Na$_2$PdP$_2$O$_7$ [#15], at 600 K | r2SCAN | a-axis lattice thermal conductivity of a single 100 nm grain 1.2 W m-1 K-1 | lattice thermal conductivity along the b axis within a single 100 nm grain 0.94 W m-1 K-1 | lattice thermal conductivity along the c axis within a single 100 nm grain 1.2 W m-1 K-1
Mg3Nb2O8 [Cmce], at 300 K | r2SCAN | upper cut-off frequency enclosing 50% of the integrated spectral thermal conductivity κ(ω) 75 cm-1 | upper cut-off frequency enclosing 90% of the integrated spectral thermal conductivity κ(ω) 193 cm-1
Mn$_2$OF$_3$ [#74] | r2SCAN+U and HSE06 | frequency ω of the strongest infrared-active mode 499 cm-1 | integrated IR intensity (strongest peak) 1247 km/mol | total infrared intensity 3129 km/mol | largest ω$_{LO}$ among the polar modes 687 cm-1
La2CuFeO6 [C2/m] | r2SCAN+U and HSE06 | high-frequency relative permittivity 8.19 | ionic dielectric constant 22.1 | refractive index (RI) 2.86 | birefringence δ 0.098 | reflectivity below the band gap 0.232 | electronic contribution to the polarizability 19.9 Å³ per formula unit
PrCu3Fe4O12 [Im-3] | r2SCAN+U (remark: without LO-TO splitting) | highest phonon wavenumber at q = 0 (without LO–TO splitting) 593 cm-1
W$_3$MoSe$_4$S$_4$ [#156], at 600 K | r2SCAN+rVV10 | phonon frequency below which 50% of the heat is carried for a grain size of 100 nm 98 cm-1 | phonon frequency below which 90% of the heat is carried for a grain size of 100 nm 142 cm-1
MgTeO4 [P2/c] | r2SCAN | max. phonon frequency 851 cm-1 | highest longitudinal-optic mode frequency at the Brillouin zone centre 851 cm-1 | DOS-weighted average phonon frequency ω$_{av}$ 419 cm-1 | Debye temperature from the mean lattice vibrational frequency 803 K | widest gap in the phonon density of states 42 cm-1 | vibrational energy at 0 K 77.9 meV/atom
Ba2CaS3 [P-3m1], electrons | r2SCAN + SOC | thermoelectric power (TEP) at room temperature with doping of 1e+18 per cubic centimetre -504 μV K⁻¹ | thermoelectric power (TEP) at room temperature with doping of 1e+19 per cubic centimetre -308 μV K⁻¹ | thermoelectric power (TEP) at room temperature with doping of 1e+20 per cubic centimetre -131 μV K⁻¹ | thermoelectric power (TEP) at room temperature with doping of 1e+21 per cubic centimetre -33 μV K⁻¹
AsTeSe [C2/m] | r2SCAN+rVV10 | calculated bandgap energy 0.33 eV
half-Heusler FeZrTe | r2SCAN | frequency ω of the strongest infrared-active mode 237 cm-1 | integrated IR intensity (strongest peak) 2579 km/mol | total infrared intensity 2785 km/mol | largest ω$_{LO}$ among the polar modes 318 cm-1
Nb$_5$Ge [#65] | r2SCAN | TCR at room temperature 0.36 % per K | 77 K resistivity 7.1 micro-ohm cm | 300 K resistivity of a 8 nm line along the most conductive of the three axes 44 micro-ohm cm | electronic mean free path λ at room temperature weighted by contribution to the current 3.3 nm | Drude scattering time τ at room temperature 7.5 fs | κ$_e$ (Wiedemann–Franz, 300 K) 16 W m-1 K-1
chalcopyrite cadmium tin arsenide, electron carriers | r2SCAN + SOC (remark: The undoped crystal's own electrons and holes change the coefficient by 10 μV/K or more up to 10¹⁸ per cm³ at 600 K and up to 10¹⁹ at 900 K, and the second set's often at heavier doping and lower temperature too. Those values hang on the gap, and on giving electrons and holes the same relaxation time. r2SCAN usually makes a gap too narrow. HSE06 gives these bands a gap of 0.25 eV) | thermoelectric power (TEP) at 600 K with doping of 1e+18 per cubic centimetre -78 μV K⁻¹ | thermoelectric power (TEP) at 600 K with doping of 1e+19 per cubic centimetre -67 μV K⁻¹
Sc3MgRu2 [P4/mmm] | r2SCAN | T$_c$ (μ* = 0.10) 0.00 K | T$_c$ (μ* = 0.16) 0.00 K
Ba$_3$SrMo$_4$O$_{16}$ [#1], mobile holes (h⁺) | r2SCAN + SOC (remark: The holes are so heavy that they may hop rather than move in bands, which the calculation assumes) | thermoelectric power (TEP) at 900 K with doping of 1e+18 per cubic centimetre 849 μV K⁻¹ | thermoelectric power (TEP) at 900 K with doping of 1e+19 per cubic centimetre 651 μV K⁻¹ | thermoelectric power (TEP) at 900 K with doping of 1e+20 per cubic centimetre 452 μV K⁻¹ | thermoelectric power (TEP) at 900 K with doping of 1e+21 per cubic centimetre 254 μV K⁻¹
SrV$_2$F$_{12}$ [#115] | r2SCAN+rVV10 | mean atomic volume 14.6 Å3/atom
VOF3 [Pc] | r2SCAN+rVV10 | max. phonon frequency 1057 cm-1 | highest longitudinal-optic mode frequency at the Brillouin zone centre 1057 cm-1 | DOS-weighted average phonon frequency ω$_{av}$ 370 cm-1 | Debye temperature from the mean lattice vibrational frequency 710 K | widest gap in the phonon density of states 196 cm-1 | vibrational energy at 0 K 68.8 meV/atom